Mg3Zn2O5 in R-3m, +1.12% shear strain between [1-100] and [11-20] by DFT-PBEsol → energy relative to the unstrained cell 0.360 meV/atom, shear stress 1.180 GPa
pyrite-type MgTe2 in Pa-3, -1.5% biaxial strain in the (111) plane by DFT-PBE → energy relative to the unstrained cell 3.329 meV/atom, mean in-plane stress, positive in tension -1.215 GPa
ScInAl4N6 in Cm, no. 8, +0.75% (010) biaxial strain by PET-MAD-S 1.6 (machine-learned potential) → energy relative to the unstrained cell 1.299 meV/atom, mean in-plane stress, positive in tension 2.396 GPa
HfSnO4 in P-3m1, no. 164, +2% (0001) biaxial strain by PBE+D3(BJ) → energy relative to the unstrained cell 12.90 meV/atom, mean in-plane stress, positive in tension 7.521 GPa
InAlO3 in R32, no. 155, +0.5% (0001) biaxial strain by revPBE+D3(BJ) → energy relative to the unstrained cell 0.744 meV/atom, mean in-plane stress, positive in tension 2.132 GPa
Ba2TiSnO6 in P4/mmm, no. 123, +1.6% (001) biaxial strain by rigid-ion Morse (force field) → energy relative to the unstrained cell 5.321 meV/atom, mean in-plane stress, positive in tension 3.861 GPa
vacancy-ordered double perovskite potassium hexabromoplatinate, under biaxial strain of +3% in the (001) plane, other dimensions fixed by DFT-PBEsol → energy relative to the unstrained cell 6.897 meV/atom, mean in-plane stress, positive in tension 1.158 GPa
NiAl7 in C2/m, no. 12, -0.75% (001) biaxial strain by MACE-MPA-0 (machine-learned potential) → energy relative to the unstrained cell 0.611 meV/atom, mean in-plane stress, positive in tension -0.861 GPa
LuTaO4 (lutetium tantalate) in P2/c, no. 13, -0.75% strain applied along the [100] axis by DFT-PBE → energy relative to the unstrained cell 0.343 meV/atom, uniaxial stress, positive in tension -1.133 GPa
beta-lithium nitride, +0.75% (10-10) biaxial strain by DFT (LDA) → energy relative to the unstrained cell 0.300 meV/atom, mean in-plane stress, positive in tension 1.304 GPa
Ni4Al2BiSb in Pm, -0.5% uniaxial strain along [001] by PET-OMat-S (machine-learned potential) → energy relative to the unstrained cell 0.109 meV/atom, uniaxial stress, positive in tension -0.451 GPa
SnGeSiN4 in Pm, +1% uniaxial strain along [100], other dimensions held by PET-OMat-S+D3(BJ) (machine-learned potential) → energy relative to the unstrained cell 0.670 meV/atom, uniaxial stress, positive in tension 1.665 GPa